Computed values

Within MACE-MPA-0 (machine-learned potential), Ru2RhAl4 [No. 166] is found to have a shear modulus (Hill average) of 65.51 GPa, a Young's modulus (Hill average) of 173.2 GPa, an elastic constant C11 of 279.1 GPa, an elastic constant C12 of 106.3 GPa, an elastic constant C13 of 99.03 GPa and an elastic constant C33 of 292.4 GPa.